| Compound | Space group | System | Theory | Remark | Result |
|---|---|---|---|---|---|
| amorphous InGaZnO4 (cooled at 270 K/ps) | - | O atom (neighbours Ga at 1.80 Å (which has 4 O), Zn at 1.94 Å (4 O), In at 2.12 Å (5 O)), defect-free, quenched sample 2, 1 eV broadening, energy scale calibrated to ZnO's measured peak | r2SCAN with a full core hole | such values missed their lab check; a learned potential made the glass | O K-edge absorption onset at a cross section of 0.25 Mb 531.87 eV; O K-edge absorption centroid position in the 528–548 eV window 538.68 eV; energy position of peak 1 of 4 in the O K-edge X-ray absorption near-edge structure 534.2 eV; E_peak (O K-edge XAS, 2nd of 4 peaks) 537.6 eV; hν at O K-edge XAS peak 3 of 4 541.0 eV; photon energy of the 4th of 4 absorption maxima at the oxygen K edge 544.0 eV |
| reaction 2 Ni(acac)2(g) + 1/2 Si2Cl6(g) + 31/2 H2(g) → Ni2Si(s) + 10 C2H4(g) + 3 HCl(g) + 8 H2O(g) | - | acac: acetylacetonate | ωB97M-V with measured sublimation enthalpies and rev-vdW-DF2's formation energy of the solid | this method missed its lab check | 298 K reaction enthalpy 0.88 eV |
| CHC on Ru/Si-terminated RuSi(110) (CsCl prototype) | - | - | r2SCAN+rVV10//rev-vdW-DF2 | the same calculation in rev-vdW-DF2 missed its lab check | formation energy referenced to gas-phase CH₄ and H₂ 3.53 eV |
| (Zn, Hf) co-doped layered hexagonal AlN with 8.33% Zn and 8.33% Hf on the cation sites, layers held flat | - | unstressed, disorder represented by a single Al₄₀Zn₄Hf₄N₄₈ quasirandom cell | HSE06 on r2SCAN+rVV10 geometries | not checked against measurements | valence-band-edge shift from the wurtzite phase, referenced to the anions 0.68 eV; ΔEc relative to wurtzite (anion-aligned) 0.50 eV |
| dissociative electron ionisation of isolated YCl₃(OH₂) (products: YCl₃, H₂O⁺, 2 e⁻) | - | - | PBE0-D3(BJ)//ωB97X-D3(BJ) | not checked against measurements | minimum energy thermochemically required for the reaction at 0 K 13.55 eV |
| amorphous indium gallium zinc oxide with an atomic ratio of In:Ga:Zn = 1:1:4 | - | O atom (bonded to 1 Ga and 2 Zn; to 1 Ga and 3 Zn without the defect; 2.69 Å from the defect) at an O vacancy holding one H (charge +1; as H on metal; the missing O was bonded to 1 In, 1 Ga and 2 Zn; nearest metals Ga at 1.9 Å, Zn at 2.0 Å, In at 2.5 Å, Zn at 2.6 Å and Zn at 3.3 Å) | r2SCAN | not checked against measurements; a learned potential made the glass; without the cell's charged background, about 0.2 eV higher per unit of positive charge; with the core hole its sign may differ | initial-state O 1s core-level binding energy shift relative to the O average in the defect-free film -0.01 eV; O 1s BE shift (initial state only, same atom, defective minus pristine) 0.25 eV |
| Si substituting for Ti in a stack of amorphous HfO₂ sandwiched between TiN(001) electrodes, with 5.2 nm⁻² of excess O | - | interface 1, 0.9 Å from the electrode's outermost plane, site bonded to 5 N and 1 O, 8.6×10¹³ /cm² | r2SCAN | one site in one model; the defect moves or rebonds away from this site; includes another atom's leaving its site; only its sign was checked against measurements | change in n-type Schottky barrier height, ΔSBH_n (positive with rising EWF) -0.38 eV |
| gas-phase dipolar dissociation e⁻ + Mo(PF₃) → Mo⁺ + PF₃⁻ + e⁻ | - | - | CCSD(T)//ωB97X-D3(BJ) | not checked against measurements; a ground state's spin is unsure | minimum energy thermochemically required for the reaction at 0 K 7.60 eV |
| AlNi | Pm3̄m, No. 221 | Ti at the Al position (Ti_Al) | PBEsol + defect scattering theory | not checked against measurements | residual resistivity increase per at.% of defects, dilute limit 6.49 μΩ cm per at.% |
| wurtzite AlN | P63mc | Pt on Al's site, neutral, 3 unpaired electrons, 1e20 defects/cm³, 300 K, relaxation-time approximation | PBEsol (partly with r2SCAN force constants) + T-matrix and Boltzmann transport | the same calculation in r2SCAN missed its lab check; leaves out scattering by the defect's spin or reorientation | frequency below which phonons carry 50% of the heat 6.4 THz; phonon MFP at 50% thermal conductivity accumulation 69 nm |
| amorphous indium gallium zinc oxide with an atomic ratio of In:Ga:Zn = 3:1:1 | - | Zn atom (bonded to 5 O; 3.12 Å from the defect) at interstitial H (charge -1; as a hydroxyl; nearest metals In at 2.7 Å, In at 2.8 Å, In at 2.9 Å, In at 3.0 Å and Zn at 3.1 Å) | r2SCAN | such values missed their lab check; a learned potential made the glass; metals trap two of the electrons, and in HSE06 such forms are almost never as stable as charge +1; includes a lasting rearrangement of the glass | ⁶⁷Zn quadrupole coupling C_Q (eQV_zz/h) 18.1 MHz; quadrupolar asymmetry parameter ηQ 0.62 |
| electron-impact fragmentation of CFI₃ gas into the cation CI₃⁺ and the atomic anion F⁻ | - | - | r2SCAN-D4//ωB97X-D3(BJ) | not checked against measurements | minimum energy thermochemically required for the reaction at 0 K 8.26 eV |
| Si_Hf point defect close to the interface of amorphous HfO₂ on amorphous InGaZnO₄ | - | 2.5 Å deep in the a-HfO₂ layer measured from interface 2, bonded to 6 O | TASK | one site in one model; shallow levels aren't counted; includes a wider rearrangement of the stack | lowest-formation-energy charge state with the Fermi level at the valence band edge of amorphous InGaZnO₄ 2 e; stable charge state at the CBM of amorphous InGaZnO₄ 0.00 e |
| OH-covered (0001) face of α-Al₂O₃ bearing 15.3 bridging OH groups per square nanometre | - | ordered monolayer of the aminosilane C10H17NSi (O-H* + R-SiMe2(NMe2) → O-SiMe2R* + HNMe2, R = phenyl), molecules packed at 3.41 per nm², 2 to a cell | r2SCAN+rVV10 on rev-vdW-DF2 geometries | not checked against measurements; includes a rearrangement of the surface | per-molecule reaction energy ΔEr (from the uncoated surface and gaseous reactant, ΔEr < 0 favorable) 0.72 eV |
| slab model of the tetragonal HfO₂ (101) surface (P42/nmc, free-standing, 5 cation layers) | - | Miller indices referred to a 3.6 × 3.6 × 5.2 Å cell, clean surface | r2SCAN+rVV10 | not checked against measurements | total energy of the corresponding bulk phase relative to the bulk m-phase (P21/c) 127.8 meV per cation |
| gas-phase oxidative addition of H₂O to RhCl(PF₃)₂ to form RhH(OH)Cl(PF₃)₂ | - | - | r2SCAN-D4//ωB97X-D3(BJ) | the same calculation in ωB97M-V missed its lab check on activation energies | ΔH‡ (298 K, singlet path, vs. separated reactants) 34.8 kJ/mol |
| gas-phase reaction CH3N(CH3)CH2CHNCH3 → CH3NCHCH2 + N(CH3)2 | - | - | ωB97M-V//PBE0-D3(BJ) in PySCF | not checked against measurements | molar reaction enthalpy at 298 K 279.0 kJ/mol |
| gaseous Hf(NMe2)3(NEtMe)⁺ | - | doublet, cation of: tris(dimethylamido)(ethylmethylamido)hafnium | ωB97X-D3(BJ) | - | highest Hirshfeld spin population of any NMe2 group 0.05; NEtMe spin population (Hirshfeld) 0.93 |
| gas-phase reaction CH3C(O)OH + Si(CH3)(OSiH3)3 → CH4 + Si(OSiH3)3(OC(O)(CH3)) | - | second reactant: a molecular model of a methyl; surface modeled: a low-k organosilicate | ωB97X-D3(BJ) | - | r(H–O) of the reacting bond in the first reactant 0.97 Å; Mayer's bond order for the reacting hydrogen-oxygen bond in the first-listed reactant 0.95; internuclear distance of the reacting Si–C bond in the second reactant 1.84 Å; Mayer bond index for the Si-C bond that reacts in the second reactant 1.22; q_Hirshfeld(Si) at the reaction site in reactant 2 0.57 e |
| beta-N₄Si₃ | - | Au in an interstitial position (Auᵢ), total magnetic moment 0 μB for q = +1 and 1 μB for q = 0 | HSE06 | such values missed their lab check | full width at half maximum of the emission band at 0 K for electron capture at charge +1 0.64 eV; emission FWHM at 0 K for hole capture in charge state 0 0.59 eV |
| an isolated pair of neutral Ar and Rh atoms | - | lowest electronic state found, relative to the separate atoms | scalar-relativistic ωB97M-V | not checked against measurements | E_int at R = 1.2 Å 46.96 eV; E_int at R = 1.3 Å 30.86 eV; E_int at R = 1.4 Å 20.29 eV; E_int at R = 1.5 Å 13.26 eV; E_int at R = 1.6 Å 8.570 eV; E_int at R = 1.8 Å 3.096 eV |
| the fourth transition state in the aqueous cleavage of the Si-O bond of Si(OSiH3)F2-OSiH3 (a cluster model of SiO2) by H2F3⁻ | - | 3 further explicit waters, etchant at 1 mol/L, associative path; at this point: Si-O breaks | B3LYP-D4/C-PCM | - | Si(central)–O(leaving) bond length 2.802 Å; imaginary frequency magnitude 40 1/cm |
| Si(001)-(2×1):H surface, apart from the reacting sites | - | reaction Cl* + H* → HCl(g) (recombinative desorption) at neighbouring atoms of two dimers in one row (Si-Cl and C-H), lateral cell area of 2.36 nm² | r2SCAN+rVV10 | other bonds change too; the surface rearranged as it relaxed | ZPE correction to the reaction energy, with separated products as the final state -0.17 eV |
| B2 CaCd | - | geometry optimized at the r²SCAN level | r2SCAN + spin-orbit coupling + Boltzmann transport with a constant mean free path | the same calculation in r2SCAN missed its lab check | ordinary low-field Hall coefficient RH at 295 K (negative for electrons) 0.441 ×10⁻¹⁰ m³/C |